Q: What does optB86b-vdW+SOC give for NbCu2Co [P4/mmm]?
A: The density of states within about 0.2 eV of the Fermi energy is 1.092 states/eV per atom.

Q: What does r2SCAN give for Ti2PdNiSi4 [Pm] (-1.2% uniaxial strain along [010])?
A: The density of states within about 0.2 eV of the Fermi energy is 0.370 states/eV per atom, the strain energy is 0.904 meV atom⁻¹ and the stress along the uniaxial loading direction (positive for tension) is -1.515 GPa.

Task: estimate the HSE06 result for tetragonal CoNbRu3Ti3 [P4mm, tetragonal].
Answer: density of states within about 0.2 eV of the Fermi energy 0.231 states/eV per atom, spin polarization near the Fermi level 13.30 % and largest single-site spin moment (m_max) 1.880 Bohr magnetons

Q: What does r2SCAN give for BaLaSn2O6 [P4/mmm] (remark: doubtful)?
A: The density of states within about 0.2 eV of the Fermi energy is 0.467 states/eV per atom.